| formula | system | functional | remark | result |
|---|---|---|---|---|
| NH3* → NH2* + H* on Cp-precovered Mo(110) (2.3 Cp/nm²) | slab cell with a surface area of 1.75 nm² | r2SCAN+rVV10//rev-vdW-DF2 | the same calculation in rev-vdW-DF2 missed its lab check on clean surfaces' barriers; any barrier to entering the layer is left out | apparent activation barrier, referenced to the gas-phase reactant -0.24 eV |
| reaction IrCp(CO)2* → Ir(CO)2* + (Cp)* on Ir(211) | - | rev-vdW-DF2 | this method missed its lab check; the barrier may be too low, as DFT didn't follow the whole path; it probably has a faster way to split; an earlier saddle may be higher; the top lies below the separated reactants or products | apparent activation barrier, referenced to the gas-phase reactant -4.96 eV |
| loss of one H atom from adsorbed SiHCl3 to the surface, forming SiCl3* and H*, on Si-terminated Mo3Si(110) | - | RPBE//rev-vdW-DF2 | the saddle is mainly another motion than the bond's breaking | apparent activation barrier, referenced to the gas-phase reactant 0.29 eV |
| reaction Al(dmap)(CH3)2* → Al(CH3)2* + dmap* on Al/Ni-terminated NiAl(110) | dmap: 1-dimethylamino-2-propoxide | RPBE//rev-vdW-DF2 | DFT didn't follow the whole path | apparent activation barrier, referenced to the gas-phase reactant 1.31 eV |
| O2_ad → 2 O_ad on Ru(0001) with a preadsorbed O layer of 11.8 atoms nm⁻² | slab cell with a surface area of 1.02 nm² | r2SCAN+rVV10//rev-vdW-DF2 | the same calculation in rev-vdW-DF2 missed its lab check on clean surfaces' barriers; any barrier to entering the layer is left out | apparent activation barrier, referenced to the gas-phase reactant -0.84 eV |
| reaction Cu(hfac)2* → Cu(hfac)* + hfac* on Al-terminated θ-CuAl2(001) precovered with 3.8 CH3 per nm² | 1.83 nm² cell, hfac: hexafluoroacetylacetonate | optB88-vdW//rev-vdW-DF2 | the same calculation in rev-vdW-DF2 missed its lab check on clean surfaces' barriers; the saddle has no imaginary mode on a rigid slab; the surface itself rearranges; the search may have missed a lower arrangement of the layer | apparent activation barrier, referenced to the gas-phase reactant -6.04 eV |
| loss of one H atom from adsorbed Ta(CH3)3Cl2 to the surface, forming Ta(CH2)(CH3)2Cl2* and H*, on Si-terminated TaSi2(10-12) | - | RPBE//rev-vdW-DF2 | the barrier may be too low, as DFT didn't follow the whole path | apparent activation barrier, referenced to the gas-phase reactant 1.43 eV |
| SiH2I2* → SiH2I* + I* on Co/Si-terminated CoSi(100) | - | optB88-vdW//rev-vdW-DF2 | the same calculation in rev-vdW-DF2 missed its lab check; it probably has a faster way to split | apparent activation barrier, referenced to the gas-phase reactant -2.30 eV |
| loss of one Cl atom from adsorbed SiCl2F2 to the surface, forming SiClF2* and Cl*, on Si-terminated NbSi2(10-12) | - | RPBE//rev-vdW-DF2 | - | apparent activation barrier, referenced to the gas-phase reactant 0.85 eV |
| bond scission in MoCl5* giving MoCl4* + Cl* on Si-terminated tetragonal MoSi2(112) after adsorption of an additional 16.9 Si atoms nm⁻² | slab cell with a surface area of 1.24 nm² | optB88-vdW//rev-vdW-DF2 | the same calculation in rev-vdW-DF2 missed its lab check on clean surfaces' barriers; the layer has a lower arrangement that the search missed; the surface itself rearranges; counts from the reactant's rearranged layer; the top may be too high, as its layer is in a higher form than the reactant's | apparent activation barrier, referenced to the gas-phase reactant -2.68 eV; TS energy shift, covered minus clean surface, gas-referenced 0.76 eV |
| reaction Rh(acac)3* → Rh(CH3C(O)CHC(CH2)O)(acac)2* + H* on Rh(111) precovered with 2.5 CH3 per nm² | 1.57 nm² cell, acac: acetylacetonate | rev-vdW-DF2 | this method missed its lab check on clean surfaces' barriers; the search may have missed a lower arrangement of the layer; any barrier to entering the layer is left out | apparent activation barrier, referenced to the gas-phase reactant -1.78 eV |
| surface decomposition of SiBr2I2* to SiBrI2* + Br* on the Si termination of tetragonal-phase WSi2(112) | - | r2SCAN+rVV10//rev-vdW-DF2 | the same calculation in rev-vdW-DF2 missed its lab check | apparent activation barrier, referenced to the gas-phase reactant -0.89 eV |
| ligand loss from Ti(N(CH3)2)4* to give Ti(N(CH3)2)3* and N(CH3)2* on aluminum-terminated Al3Ti(110) | - | RPBE//rev-vdW-DF2 | the barrier may be too low, as DFT didn't follow the whole path | apparent activation barrier, referenced to the gas-phase reactant 1.11 eV |
| reaction Ti(CH3)2Cp2* → Ti(cyclo[CCHCHCHCH])(CH3)2(Cp)* + H* on Si-terminated TiSi(210) (axes b < c < a) | - | RPBE//rev-vdW-DF2 | - | apparent activation barrier, referenced to the gas-phase reactant 1.59 eV |
| the reaction Ta(CH3)3Cl2* → Ta(CH3)3Cl* + Cl* on Al-terminated Al3Ta(110) | - | RPBE//rev-vdW-DF2 | - | apparent activation barrier, referenced to the gas-phase reactant 0.79 eV |
| the reaction SiHCl3* → SiHCl2* + Cl* on Ni(111) | - | RPBE//rev-vdW-DF2 | it probably has a faster way to split; the saddle is mainly another motion than the bond's breaking | apparent activation barrier, referenced to the gas-phase reactant 1.14 eV |